Calculations on an O atom (bonded to 2 Ga and 2 Zn; 3.30 Å from the defect) at an O vacancy holding two H (charge 0; as two H on metals; the missing O was bonded to 2 In and 1 Ga; nearest metals In at 1.8 Å, Ga at 1.8 Å, In at 2.3 Å, Ga at 3.1 Å and Ga at 3.2 Å) in non-crystalline In–Ga–Zn oxide with [In]:[Ga]:[Zn] = 1:3:2 with DFT-r2SCAN (remark: such values missed their lab check; a learned potential made the glass) yield a quadrupole coupling C_Q of ¹⁷O of -2.21 MHz and a field-gradient asymmetry η of 0.50.
Calculations on diffusion of the Co self-interstitial along the coincidence interface of B20 CoSi(001) with Ru(0001) (matched at 5:15 surface cells, rotated by 11.6°, Ru strained by 2.5% and -1.4%) with DFT-r2SCAN (remark: this method missed its lab check; an idealized interface; the defect's lowest form includes an antisite, and might come apart; the host has moments that may be an artifact; not relaxed in its magnetic state; the interface was relaxed in a higher electronic state) yield a migration barrier (along [100]) of 1.89 eV, a migration barrier (along [010]) of 1.89 eV, a migration barrier in the easiest direction minus the bulk's of 0.49 eV and a migration barrier in the easiest direction minus the bulk's, plus the segregation energy of -2.37 eV.
Calculations on zb-AlN with 2.08% of the cation sites and 2.08% of the N sites left vacant for charge compensation (stress-free, Al47N47 cell) with DFT-r2SCAN yield a lattice constant a of 4.382 Å.
Calculations on the gas-phase reaction OsCp2 → OsCp + Cp with r2SCAN-D4//PBE0-D3(BJ) (remark: not checked against measurements) yield a bond dissociation enthalpy at 298 K of 624.7 kJ/mol.
Calculations on the reaction SiMe3(NMe2) → SiMe3* + NMe2* (opening one of the surface's Si-O bonds; SiMe3(NMe2) = (dimethylamino)trimethylsilane) on (101) surface of α-cristobalite SiO2 with 4.9 Si–H bonds per nm² (1.63 nm² cell, gas at 10 Pa) with transition-state theory on rev-vdW-DF2//r2SCAN+rVV10 (remark: this method missed its lab check on sticking probabilities; the product can fall back, so it assumes a further step that takes 1 s; with estimated vibrations) yield a log10 of the net rate per site in s⁻¹, ignoring competing reactions (150 °C) of -28.5, a log10 of the net rate per site in s⁻¹, ignoring competing reactions (250 °C) of -26.1, a log10 of the net rate per site in s⁻¹, ignoring competing reactions (350 °C) of -24.5 and a log10 of the net rate per site in s⁻¹, ignoring competing reactions (450 °C) of -23.3.
With ωB97M-V/SMD//B3LYP-D4, we obtain for the first transition state in the aqueous cleavage of the Ge-O bond of Ge(OH)3-OGe(OH)3 (a cluster model of GeO2) by Cl⁻ (3 further explicit waters, etchant at 1 mol/L, associative path; at this point: Ge-Cl forms) a Ge-O Wiberg bond order (bond to the leaving group) of 0.71, an intrinsic atomic orbital charge on the central Ge of 1.71 e, an intrinsic atomic orbital charge on the leaving O of -0.95 e and a Ge-Cl Wiberg bond order (forming bond) of 0.22.
Calculations on H on O's site in wurtzite BeO in P63mc (charge -1, H relaxed off the site, like an interstitial beside a vacancy) with DFT-HSE06 yield a distance from H to Be (the 2 nearest Be among the neighbors of H and of its starting site) of 1.37 Å, a stretching force constant between H and Be (the 2 nearest Be among the neighbors of H and of its starting site) of 7.7 eV/Å², a distance from H to Be (the 3rd nearest Be among the neighbors of H and of its starting site) of 1.59 Å, a stretching force constant between H and Be (the 3rd nearest Be among the neighbors of H and of its starting site) of -0.2 eV/Å², a distance from H to O (the 2 nearest O among the neighbors of H and of its starting site) of 2.01 Å and a stretching force constant between H and O (the 2 nearest O among the neighbors of H and of its starting site) of 4.6 eV/Å².
Calculations on the first transition state in the aqueous cleavage of the Sn-O bond of Sn(CH3)(OH)2-OSn(OH)2CH3 (a cluster model of a tin-oxo resist) by H2O2 (keeping its O-O bond) (3 further explicit waters, etchant at 1 mol/L, a path on which the metal first binds the new group; at this point: Sn-O forms and 2 H transfers) with ωB97M-V/SMD//B3LYP-D4 yield a Sn-O Wiberg bond order (bond to the leaving group) of 0.61, an intrinsic atomic orbital charge on the central Sn of 1.83 e, an intrinsic atomic orbital charge on the leaving O of -1.02 e and a Sn-O Wiberg bond order (forming bond) of 0.33.
With r2SCAN+rVV10, we obtain for polar orthorhombic (Pca21) HfO2 with Y on 6.25% of the cation sites and Nb on 6.25% of the cation sites (stress-free, one quasi-random Hf28Y2Nb2O64 cell, uniform polarization reversal with oxygen crossing the cation planes, through Pbcm) (remark: not checked against measurements) a switching barrier of 156.2 meV per formula unit, an energy of the reversed state relative to the start, with the dopants left in place of 1.2 meV per formula unit and a spontaneous polarization (half the charge switched along c) of 67.7 μC/cm².
Calculations on Cl-substituted 2H-MoSe2 (P63/mmc, 6.25% of the Se sublattice, 2.0×10²¹ dopants/cm³) (bulk layered crystal, periodic array of neutral dopants, at the undoped r2SCAN+rVV10 lattice, no spin-orbit coupling) with HSE06 on r2SCAN+rVV10 geometries (remark: not checked against measurements; its carriers are neither clearly free nor bound; the conduction band edge is ill-defined) yield a shift on doping of the lowest level into which the conduction band edge splits (majority spin) of -0.864 eV, a spectral weight of the lowest level into which the conduction band edge splits (majority spin) of 12 %, a shift on doping of the second-lowest level into which the conduction band edge splits (majority spin) of -0.209 eV, a spectral weight of the second-lowest level into which the conduction band edge splits (majority spin) of 37 %, a shift on doping of the third-lowest level into which the conduction band edge splits (majority spin) of -0.084 eV and a spectral weight of the third-lowest level into which the conduction band edge splits (majority spin) of 23 %.
With B2GP-PLYP-D3(BJ)//ωB97X-D3(BJ), we obtain for the gas-phase dissociative ionization e⁻ + TaF5(NHMe2) → TaF5⁺ + HNMe2 + 2 e⁻ (remark: not checked against measurements) a thermochemical threshold energy at 0 K of 14.98 eV.
With PBEsol ΔSCF on r2SCAN+rVV10 geometries, we obtain for an O atom (bonded to C, and to Cu of the surface) of intact adsorbed CF3COOH on bare (111)-oriented copper surface (coverage 1.14 per nm²) (remark: not checked against measurements) a core-level O 1s binding-energy shift (relative to O bonded to C in gaseous CF3COOH, after adding the adsorbate-free surface's work function) of -2.30 eV.